DFT results

With transition-state theory with Eckart tunneling on PW6B95-D3(BJ)//ωB97X-D3(BJ), we obtain for the gas-phase reaction Zr(N(CH3)2)4 + cyclo[NHSiH2NHSiH2] → Zr(cyclo[NSiH2NHSiH2])(N(CH3)2)3 + HN(CH3)2 (second reactant: a molecular model of a silazane ring of two Si; surface modeled: silicon nitride) (remark: not checked against measurements; a structure keeps a stray imaginary mode; overstated, as the saddle lies below the reactants) a log₁₀ of the rate coefficient in cm³ molecule⁻¹ s⁻¹ at 100 °C in the high-pressure limit of -15.7, a log₁₀ of the rate coefficient in cm³ molecule⁻¹ s⁻¹ at 200 °C in the high-pressure limit of -15.7, a log₁₀ of the rate coefficient in cm³ molecule⁻¹ s⁻¹ at 300 °C in the high-pressure limit of -15.6 and a log₁₀ of the rate coefficient in cm³ molecule⁻¹ s⁻¹ at 400 °C in the high-pressure limit of -15.6.